compound  symmetry  system  functional  remark  result
copper  #225  substitutional-interstitial Ru-O pair (Ru on the Cu site), cell with 108 lattice sites, defect–defect distance 4.08 Å, 1 bridging host atom, O 6-fold coordinated to Cu  PBEsol on rescaled r2SCAN geometries  not checked against measurements  binding energy (positive if they attract) 0.001 eV
one yttrium atom on an unsupported, defect-free monolayer of 1T-HfSe2  -  -  rev-vdW-DF2 on r2SCAN+rVV10 geometries  the same calculation in r2SCAN+rVV10 missed its lab check; may not be converged  binding energy (at its deepest site, against the free atom, positive if bound) 4.35 eV; energy relative to the free atom (at the transition state for passing through) -1.93 eV
one Bi atom on suspended single-layer h-BN with a 21.8° tilt GB made of 5-7 rings, B-B bonded  -  -  RPBE on r2SCAN+rVV10 geometries  the same calculation in r2SCAN+rVV10 missed its lab check  binding energy (at its deepest site, against the free atom, positive if bound) -0.04 eV; energy relative to the free atom (at the transition state for passing through) 7.17 eV; energy relative to an adatom on the pristine sheet (at its deepest site) -0.07 eV; energy relative to an adatom on the pristine sheet (at the transition state for passing through) 7.06 eV
one Mo atom on substrate-free monolayer 1H-WS2 with an isolated O_S point defect in the top S sublayer  -  -  r2SCAN+rVV10  this method missed its lab check; a lower state that displaces an atom of the sheet isn't counted  binding energy (at its deepest site, against the free atom, positive if bound) 1.56 eV; energy relative to bulk Mo (at its deepest site) 4.43 eV; energy relative to an adatom on the pristine sheet (at its deepest site) -0.75 eV